## HgMgZnSe$_{3}$ in P1
RPBE results
energy of mixing from HgZn2Se3 and HgMg2Se3 in the Imm2 structure: 1.708 meV/atom